Simulation summary

HISS gives ordered In₀.₅Ga₀.₅As [Cm] (-0.75% (001) biaxial strain) a calculated band gap E_g of 1.14 eV. Experimentally, In0.5Ga0.5As (alloy) has a band gap of 0.8 eV (polycrystal, 100 K, direct, n = 5e16 to 2.5e18 cm-3, photoconductivity).